* α-Al2O3 [R-3c, no. 167], pair made of Zr at the Al position and Ga at the Al position, charge 0, spin 1/2, about C1 symmetry, nucleus: Al with 6 O at 1.82 to 1.98 Å, 3.64 Å from the atom with the most spin: HSE06 (remark: this charge is never the stable one) e²qQ/h of ²⁷Al -3.32 MHz, electric field gradient asymmetry parameter 0.87, Voronoi atomic spin population ρ 0.003 electrons, s-projected spin magnetization within the atom's PAW sphere 0.002 electrons, site-projected net spin of p character (PAW sphere) 0.001 electrons, atomic d spin population ρ_d (PAW sphere) 0.001 electrons
* w-AlN, pair made of a vacancy on the N sublattice and Zr at the Al position, charge -1, spin 1/2, about Cs symmetry, nucleus: Al with 3 N at 1.92 to 1.95 Å, 2.85 Å from the atom with the most spin, mean of 2 alike: HSE06 e²qQ/h of ²⁷Al -4.83 MHz, electric field gradient asymmetry parameter 0.33, Voronoi atomic spin population ρ 0.143 electrons, s-projected spin magnetization within the atom's PAW sphere 0.021 electrons, site-projected net spin of p character (PAW sphere) 0.029 electrons, atomic d spin population ρ_d (PAW sphere) 0.005 electrons